Calculated properties

amorphous GaZnO_x (Ga/Zn = 2/1), Ga atom (bonded to 4 O; 1.95 Å from the defect) at an O vacancy (charge +2; the missing O was bonded to 2 Ga and 1 Zn; nearest metals Ga at 2.0 Å, Ga at 2.4 Å, Zn at 2.9 Å, Ga at 3.0 Å and Zn at 3.7 Å) by LAK on r2SCAN geometries (remark: such values missed their lab check; a learned potential made the glass; includes a lasting rearrangement of the glass) => ⁷¹Ga C_Q -21.9 MHz
Cl/4H-SiC(11-20) at 3.7 Cl per nm², starting from the bare surface, removal of one surface atom as SiCl(g), 1.07 nm² slab cell by rev-vdW-DF2//r2SCAN+rVV10 (remark: not checked against measurements; an upper bound) => E_removal (easiest site found, any ligands from the surface) 4.61 eV
CoSi (P213), free-standing 0.62 nm thick (110) film, 12 atomic layers, both faces Si-terminated and cut 0.58 Å above the next Co/Si layer, with 3.7 F atoms/nm² adsorbed in an ordered layer on the top face, 300 K, current along [1-10] by RPBE on rescaled r2SCAN geometries (remark: not checked against measurements; functionals differ widely on its moments) => width-normalised ballistic conductance for a chemical potential shift of -0.2 eV 2.03 G₀/nm, width-normalised ballistic conductance for a chemical potential shift of -0.1 eV 2.14 G₀/nm, width-normalised ballistic conductance for a chemical potential shift of +0.1 eV 1.91 G₀/nm, width-normalised ballistic conductance for a chemical potential shift of +0.2 eV 2.41 G₀/nm
alpha-quartz SiO2 (P3221), Ga on Si's site next to S on O's site, charge 0, spin 1/2, about C1 symmetry, nucleus: O with 2 Si at 1.62 Å, 3.35 Å from the atom with the most spin by r2SCAN on HSE06 geometries => oxygen-17 quadrupole coupling constant (QCC) -5.08 MHz, net unpaired spin inside the atomic Voronoi polyhedron 0.013 electrons